{"formula": "Fe5Al4Si", "sg": "No. 123", "xc": "TM", "near-Fermi-level density of states (DOS, window half-width ≈ 0.2 eV) [states/eV per atom]": 0.966, "spin polarisation of the electronic states near the Fermi level [%]": -67.34, "largest on-site spin moment [μB]": 0.771}
{"formula": "ScPd5Al4", "sg": "No. 123", "xc": "PBEsol", "remark": "without LO-TO splitting", "highest phonon wavenumber at q = 0 (without LO–TO splitting) [cm^-1]": 329}
{"formula": "Pd5Si", "sg": "No. 155", "xc": "r²SCAN", "atomic volume [Å3/atom]": 14}
{"formula": "BaPdSi2", "sg": "No. 166", "xc": "r²SCAN", "basal-plane resistivity due to electron-phonon scattering at 300 K [μΩ·cm]": 27.34, "phonon contribution to the c-axis resistivity at 300 K [μΩ·cm]": 62.24, "electron-phonon coupling strength λ": 0.432, "mean free path of electrons at 300 K [nm]": 6.699}
{"formula": "RuCuAl", "sg": "No. 129", "case": "on the lattice of FeCuAl", "xc": "PBEsol", "near-Fermi-level density of states (DOS, window half-width ≈ 0.2 eV) [states/eV per atom]": 0.730}
{"formula": "RbCa2Cl5", "sg": "No. 71", "xc": "HSE06", "computed bandgap [eV]": 6.1}
{"formula": "SrMg2Pt", "sg": "No. 160", "xc": "SevenNet-l3i5 (machine-learned potential)", "remark": "without LO-TO splitting", "highest phonon wavenumber at q = 0 (without LO–TO splitting) [cm^-1]": 274}
{"formula": "YZr3", "sg": "No. 25", "xc": "r²SCAN", "computed bandgap [eV]": 0.0}
{"formula": "HIrSSe", "sg": "No. 160", "xc": "PBEsol", "average electron effective mass [m_0]": 0.43}
{"formula": "Nb2Rh", "sg": "I4/mcm", "xc": "r²SCAN", "atomic volume [Å3/atom]": 17}
{"formula": "Re4S3Se5", "sg": "No. 156", "xc": "HISS", "computed bandgap [eV]": 0.0}
{"formula": "WMoRu4Rh2", "sg": "No. 38", "xc": "r²SCAN", "near-Fermi-level density of states (DOS, window half-width ≈ 0.2 eV) [states/eV per atom]": 0.607}
{"formula": "Cu8PdPt", "sg": "No. 83", "case": "on the lattice of Ir8PdPt", "xc": "PBEsol", "near-Fermi-level density of states (DOS, window half-width ≈ 0.2 eV) [states/eV per atom]": 0.426}
{"formula": "scandium oxysulphide (Sc2O2S)", "sg": "No. 164", "case": "-3% uniaxial strain along [0001]", "xc": "QSGW", "computed minimum direct band gap [eV]": 4.866}
{"formula": "CuGePS", "sg": "R3m", "xc": "PBEsol", "remark": "doubtful", "lattice thermal conductivity κL along c at 300 K [W/(m K)]": 21.59}
{"formula": "NiZnGa", "sg": "No. 74", "xc": "PET-OMat-S (machine-learned potential)", "Hill shear modulus [GPa]": 51.86, "VRH-averaged elastic modulus E [GPa]": 133.4, "Voigt-Reuss-Hill Poisson ratio ν_VRH": 0.287, "isotropic aggregate VP [km s⁻¹]": 4.969, "S-wave velocity of the polycrystalline material [km s⁻¹]": 2.718, "θD^el [K]": 363.6}